DFT results

r²SCAN+U predicts that ThV₂O₆ in C2/m has an O 2p PDOS per atom integrated over occupied states of 4.8 and a normalized first moment of the occupied O 2p projected density of states about the VBM of -3.73 eV.
r2SCAN gives BaRh₂(P₂O₇)₂ in P1̄ a Ba 5p PDOS per atom integrated over occupied states of 6.0, a normalized first moment of the occupied Ba 5p projected density of states about the VBM of -11.65 eV, a Rh 4d PDOS per atom integrated over occupied states of 7.2, a normalized first moment of the occupied Rh 4d projected density of states about the VBM of -2.05 eV, a P 3p PDOS per atom integrated over occupied states of 1.1 and a normalized first moment of the occupied P 3p projected density of states about the VBM of -6.81 eV.